DFT results

compound	case	functional	remark	result
Si(100)-2×1 saturated with coadsorbed NH₂ and H (one pair per dimer, all NH₂ on one side of the row)	reaction N-H* + Si2Cl6 → N-Si(SiCl3)Cl2* + HCl (first ligand exchange; SiCl3 = trichlorosilyl), slab area 1.18 nm² per cell	transition-state theory on r²SCAN+rVV10	this method missed its lab check on barriers; the products lie above the transition state	log10 of the rate constant (s⁻¹) for reaction from the adsorbed state at 300 °C 11.3; log10 of the rate constant (s⁻¹) for reaction from the adsorbed state at 400 °C 11.5
α-cristobalite SiO2(101) with 4.9 F per nm²	etch step (*O)2SiF2 + HF(g) + HF(g) → (*O)SiF3 + *OH + HF(g) (HF breaking the Si-O back bond, with a second HF as the proton's relay; once the site has reacted with 1 HF), 1.63 nm² cell	transition-state theory on rev-vdW-DF2//r²SCAN+rVV10	r2SCAN+rVV10 missed its lab check on barriers	log10 of the rate constant in s⁻¹ for reaction from the adsorbed state at 25 °C -1.9; log10 of the rate constant in s⁻¹ for reaction from the adsorbed state at 250 °C 3.1; log10 of the rate constant in s⁻¹ for reaction from the adsorbed state at 600 °C 5.7
otherwise H-terminated Si(001)-(2×1) with nonrebonded SB steps	reaction Br* + H* → HBr(g) (recombinative desorption) at two neighbouring atoms of a step's edge (Ge-Br and Ge-H), periodic surface cell, 4.73 nm²	transition-state theory on HSE06-D3(BJ)//r²SCAN+rVV10 with a CCSD(T) cluster correction	r2SCAN+rVV10 missed its lab check on barriers; a spin crossing wasn't calculated; a state with two lone dangling bonds may have a lower, spin-polarized form; the products lie above the transition state; the saddle may be that of another motion	lg(k/s⁻¹) at 400 °C -6.3; lg(k/s⁻¹) at 600 °C -1.8; lg(k/s⁻¹) at 800 °C 1.0; lg(k/s⁻¹) at 1000 °C 3.0
Ge(110) with H termination away from the reaction site	reaction SiH2CH3* → SiH* + CH4(g) (elimination from an adsorbed fragment; the group's CH3 leaves with one of its own H atoms) at two bonded surface atoms (Ge-SiH2CH3 and Ge-H), periodic surface cell, 1.36 nm²	transition-state theory on ωB97M-V//r²SCAN+rVV10 with a CCSD(T) cluster correction	not checked against measurements	log10(k/s⁻¹) from the start of the reaction path at 300 °C -11.9; log10(k/s⁻¹) from the start of the reaction path at 400 °C -8.1; log10(k/s⁻¹) from the start of the reaction path at 500 °C -5.3
4H-SiC(0001), with one H on each top Si atom	reaction Si-H* + HfCl4 → Si-HfCl3* + HCl (ligand exchange on a hydrogen-ended surface), periodic surface cell, 0.98 nm²	transition-state theory on rev-vdW-DF2//r²SCAN+rVV10	not checked against measurements; on the hexagonally stacked one of this polytype's two terraces	log10 of the rate constant in s⁻¹ from the adsorbed state at 300 °C -11.2; log10 of the rate constant in s⁻¹ from the adsorbed state at 400 °C -7.7
bare β-Si₃N₄(0001)	reaction Hf(NEtMe)4 → Hf(NEtMe)3* + NEtMe* (dissociative adsorption), periodic surface cell, 1.50 nm²	transition-state theory on RPBE//r²SCAN+rVV10	r2SCAN+rVV10 missed its lab check on barriers	log10 of the rate constant in s⁻¹ from the adsorbed state at 100 °C -2.4; log10 of the rate constant in s⁻¹ from the adsorbed state at 200 °C 0.9; log10 of the rate constant in s⁻¹ from the adsorbed state at 300 °C 3.0; log10 of the rate constant in s⁻¹ from the adsorbed state at 400 °C 4.5